Computed values

We ran RPBE on the Σ3 (22-1)/(001)[1-10] asymmetric tilt grain boundary in fcc Cu (T = 0 K, tension along the boundary normal with fixed in-plane cell, bicrystal of 42 sites, 2.5 Å wide at its narrowest, 13 Å boundary separation) (remark: not checked against measurements; too small to tell from the scatter between runs) and found that its change in the ideal tensile strength from the weaker perfect grain's (that being pulled the same way in its smallest cell) is -8.9 %.